Simulation summary

Q: What does transition-state theory on r²SCAN+rVV10 give for dicarbonyl(cyclopentadienyl)cobalt adsorbed on methylated amorphous SiO2 (a model of SiOCH), with 2.8 Si-CH3 and 1.4 OH per nm² (1.45 nm² cell, gas at 10 Pa) (remark: not checked against measurements; one patch of a glass that a learned potential made; the slab may have a lower form)?
A: The log10 of the equilibrium fractional coverage by the intact molecule at 250 °C, ignoring reactions is -7.3.